Simulation summary

* CrGaNiO4 in P4122: r²SCAN+U free path beyond which half of the heat is carried at 300 K by the Boltzmann equation in r2SCAN+U 296.9 nm, share of the heat-carrying phonons' scattering that is by four-phonon collisions at 300 K by the Boltzmann equation in r2SCAN+U 2.5 %
* AgMg2InS4 in Pmn21, (110) surface: r²SCAN ionization energy 6.1 eV